Computed values

compound; space group; system; functional; remark; result
dissociation of rearranged LaH₂(OH)⁺ into LaH(OH)⁺ and H in the gas phase; -; -; ωB97M-V//ωB97X-D3(BJ); not checked against measurements; 0 K dissociation energy 1.89 eV
quartz (SiO₂); P3₂21, no. 154; silicon vacancy paired with a fluorine-on-oxygen substitution (VSi–FO), lowest-energy configuration for each charge state; HSE06; "the supercell may bias an open shell's anisotropy; depends on the cell's size; not checked against measurements"; "ε(0/-1) − E_VBM at ΔV/V = -1.5% (hydrostatic) 3.590 eV; ε(0/-1) − E_VBM at ΔV/V = +1.5% (hydrostatic) 3.601 eV; (0/-1) charge transition level above the VBM at -2% biaxial strain in the (001) plane 3.608 eV; (0/-1) charge transition level above the VBM at -1% strain under uniaxial stress along [100], most favorable defect orientation 3.610 eV; (0/-1) charge transition level above the VBM at +1% strain under uniaxial stress along [100], most favorable defect orientation 3.566 eV"
MgO:Be (rock salt, 1 Be_Mg in 16 f.u.); -; film orientation: (111), biaxial strain: 0%, SG: R3m, axes: pseudocubic, a ≤ b ≤ c; r2SCAN+rVV10; not checked against measurements; "lattice constant a 4.175 Å; cell parameter along the b axis 4.175 Å; c-axis length 4.175 Å; Vf.u. 18.19 Å³; largest absolute difference between a cell angle and 90° 0.2 °"
neutral loss of AsH₃ on electron ionization of gaseous ZrCl₄(AsH₃) (products: ZrCl₄⁺ + AsH₃ + 2 e⁻); -; -; PBE0-D3(BJ)//ωB97X-D3(BJ); not checked against measurements; thermochemical reaction threshold ΔE(0 K) 11.45 eV
gaseous GaH(OtBu); -; name: (tert-butoxo)hydridogallium; binary-encounter-Bethe (BEB) theory on Hartree-Fock orbitals with an ωB97M-V threshold; not checked against measurements; "electron-impact total ionization cross section (TICS) at 8 eV 0.0278 Å²; electron-impact total ionization cross section (TICS) at 10 eV 0.304 Å²; electron-impact total ionization cross section (TICS) at 12 eV 0.622 Å²; electron-impact total ionization cross section (TICS) at 15 eV 1.78 Å²; electron-impact total ionization cross section (TICS) at 20 eV 5.02 Å²; electron-impact total ionization cross section (TICS) at 30 eV 9.88 Å²"
Nd-doped m-ZrO₂ (P21/c), 12.5 cat% Nd, with 3.12% compensating O vacancies; -; fully relaxed, single Zr₂₈Nd₄O₆₂ SQS; LDA; not checked against measurements; "shortest pseudocubic lattice parameter 5.151 Å; intermediate-length cell edge in the pseudocubic setting 5.215 Å; longest pseudocubic lattice parameter 5.284 Å"
thermal AB-cycle ALD of MoSi₂ (A = Mo(C₆H₆)₂, B = SiH₃CH₃) on Si-terminated tetragonal MoSi₂(112); -; doses: 10 Pa for 2 s then 100 Pa for 10 s, with 5 s purges; a mean-field microkinetic model on rev-vdW-DF2 (worse than guessing on published processes); "this model missed its lab check; the model has no sink for the precursor's carbon, so any that stays limits growth; saturation is unsure, as dense layers rebuild the surface; no growth of MoSi2, with solid C favoured; that may be false, as this functional puts deposition too far uphill; the lack of growth may be false, as a ligand can't leave in the model"; "net Mo deposition per ALD cycle at 200 °C 0.00 atoms/nm²; net Si deposition per ALD cycle at 200 °C 0.00 atoms/nm²"
pristine RuAl(110); -; "N atom (in C6H15NSi; bonded to 2 C and Si) of reacted SiH3(NiPr2) (split into C6H15NSi (on Al and Ru) and 2 × H (on Ru)), at a coverage of 1.00/nm²"; RPBE ΔSCF on r2SCAN+rVV10 geometries; "its lab check passed, but had no case like this; other products may be lower"; binding energy of the N 1s photoemission line (zero at the Fermi level, calibrated using one measured line) 398.27 eV
P42/nmc tetragonal ZrO₂:(Ga,F), Ga on 12.5% of cation sites, F on 6.25% of anion sites; -; fully relaxed, single Zr₂₈Ga₄O₆₀F₄ SQS; r2SCAN+rVV10; -; "average effective coordination number of F 2.2; average bond length lav of F 2.144 Å"
gaseous CrS; -; name: chromium monosulfide; ωB97X-D3(BJ); -; Cr–S separation 2.126 Å
pair of neutral S and I atoms in vacuum; -; lowest-energy spin-unrestricted solution found; scalar-relativistic r2SCAN; -; "number of unpaired electrons (nα − nβ) at r = 2 Å 1; number of unpaired electrons (nα − nβ) at r = 2.2 Å 1"
Cu3Au; Pm-3m; coherent twin boundary on (111), under 2% tensile biaxial strain in the plane; RPBE on r2SCAN geometries; not checked against measurements; fault energy per unit area 32.8 mJ/m²